{"compound": "β-Ga2Se3", "space_group": "Cc", "method": "DFT-HSE06", "calculated Eg^dir [eV]": 2.120, "measured": "band gap = 1.98 eV (β, 300 K, electrical)"}
{"compound": "ZrNb2Si2C5", "space_group": "P3m1", "method": "vdW-DF2", "cell volume per atom [Å^3/atom]": 13.9}
{"compound": "Al2Te5", "space_group": "C2/m", "method": "BLYP", "calculated band-gap energy [eV]": 0.00}
{"compound": "Fe5Ge2", "space_group": "Ibam", "system": "(001) in-plane biaxial strain of -2%", "method": "DFT-PBEsol", "DOS near EF (about ±0.4 eV) [states/eV per atom]": 0.885, "spin polarization near the Fermi level [%]": -5.85, "maximum local spin moment [μB]": 2.331, "E_strained − E_unstrained [meV atom⁻¹]": 7.380, "average in-plane stress (tensile positive) [GPa]": -5.402}